{"formula": "aqueous [MoF(OH)4(H2O)]⁻", "case": "distorted octahedral, triplet", "xc": "ωB97M-V/SMD//B3LYP-D4 with no outer waters", "E_HOMO [eV]": -7.557, "LUMO eigenvalue (state may have diffuse character) [eV]": 0.728, "solvation free energy (continuum model) [kJ/mol]": -360.7, "μ about the COM [D]": 11.29}